Computed values

Q: What does rev-vdW-DF2//r2SCAN+rVV10 give for HfCp2Me2 adsorbed on α-cristobalite SiO2(101) with 4.9 single silanols per nm² (0.61 intact molecules per nm²) (remark: the same calculation in r2SCAN+rVV10 missed its lab check)?
A: The ΔE$_{ads}$ (negative means binding) is -0.73 eV.

Q: What does r2SCAN+rVV10 in VASP give for F$_{2}$ adsorbed on F-terminated Si(100)-(2×1) with one F per dimer atom (0.85 intact molecules per nm²) (remark: not checked against measurements; at best metastable, as a reacted form is lower in r2SCAN+rVV10)?
A: The ΔE$_{ads}$ (negative means binding) is -0.24 eV.